Computed values

Within rev-vdW-DF2//r2SCAN+rVV10, the reaction [C4H9O3P]H* + Hf(NMe2)4 → [C4H9O3P]Hf(NMe2)3* + HNMe2 (Hf(NMe2)4 = tetrakis(dimethylamido)hafnium) at a full inhibitor layer of butylphosphonic acid (bound by BuPO3H2 + OH* → PC4H10O3* + H2O; 0.7 per nm²) on SiOCH, modeled as methylated amorphous SiO2 with 2.8 Si-CH3 and 1.4 OH per nm² (1.45 nm² cell) (remark: not checked against measurements; one patch of a glass that a learned potential made; the slab may have a lower form) is found to have a ΔE_r for forming the adsorbed products from the non-interacting reactants of -2.36 eV and a reaction energy from the separated reactants to the separated products of -1.61 eV.

the reaction IrCp(CO)* → Ir(CO)* + (Cp)* on Ir(111) was studied in rev-vdW-DF2 (remark: this method puts whole depositions too far uphill), where its reaction energy E_rxn, non-interacting separate adsorbates equals 0.10 eV.

scission of a ring bond in cyclo[CCHCHCHCH]*, yielding CHCHCHCHC*, on Rh(111) was studied in rev-vdW-DF2 (remark: not checked against measurements), where its reaction energy E_rxn, non-interacting separate adsorbates equals -0.57 eV.

Within RPBE//rev-vdW-DF2, the surface reaction CH2C(C)C(C)CHCHCC_ads → CH2C(C)C(C)CHCHC_ads + C_ads over Ru(0001) (remark: not checked against measurements) is found to have a reaction energy E_rxn, non-interacting separate adsorbates of -0.59 eV.

The reaction O-H* + Hf(MeCp)2Me2 → O-Hf(MeCp)Me2* + MeCpH (Hf(MeCp)2Me2 = dimethylbis(methylcyclopentadienyl)hafnium) on amorphous HfO2 with 6.7 OH per nm² (1.19 nm² cell) was studied in ωB97M-V//r2SCAN+rVV10 (remark: not checked against measurements; one patch of a glass that a learned potential made), where its ΔE_r for forming the adsorbed products from the non-interacting reactants equals -1.16 eV, its reaction energy from the separated reactants to the separated products equals -0.35 eV and its product desorption energy equals 0.81 eV.

the reaction MoO2(CH3)Cl* + H* → MoO2Cl* + CH4* on the Mo(321) surface was studied in optB88-vdW//rev-vdW-DF2 (remark: this method puts whole depositions too far uphill), where its reaction energy E_rxn, non-interacting separate adsorbates equals 0.17 eV.

Within optB88-vdW//rev-vdW-DF2, SiH2I2* dissociation to SiH2I* + I* over Si-precovered, Si-terminated tetragonal MoSi2(112) (16.9 adatoms/nm²) (1.24 nm² cell) (remark: not checked against measurements; the surface itself rearranges; the layer rearranges into a lower form than its reference; the layer has a lower arrangement that the search missed) is found to have a reaction energy E_rxn, non-interacting separate adsorbates of -1.41 eV.

The reaction BuSH → SBu* + H* (by S-H scission, opening one of the surface's Si-N bonds; BuSH = butanethiol) on (0001)-oriented β-Si3N4 surface exposing 6.0 Si-H sites/nm² and 6.0 NH sites/nm² (1.50 nm² cell) was studied in HSE06-D3(BJ)//r2SCAN+rVV10 (remark: not checked against measurements), where its ΔE_r for forming the adsorbed products from the non-interacting reactants equals 0.32 eV.